Calculated properties

With mTASK, we obtain for the (11-20) surface of MgCuAs (P63mc) (8.2 Å film) a theoretical energy gap of 0.64 eV.